{"formula": "GaN(0001), with three Cl for every four top Ga atoms", "case": "etch step *GaCl + *N + HF(g) + H2O(g) → *GaCl-F + *N-H + H2O(g), where F is shared with Ga and Ga (HF splitting its H-F bond over GaCl and N, with H2O as the proton's relay), at a site where one N atom starts bonded to Ga at 1.93, Ga at 1.94, Ga at 1.95, Ga at 1.98 Å, 1.05 nm² cell", "xc": "r2SCAN+rVV10", "remark": "not checked against measurements; a higher saddle may lie on the way; other bonds change too; the polar slab has an unscreened field; the saddle covers only a later part of the step", "activation barrier (from the adsorbed state) [eV]": 1.88, "transition-state energy (relative to the separated reactants) [eV]": 0.45, "overall barrier (largest rise from any state to a later one, desorption included) [eV]": 1.88}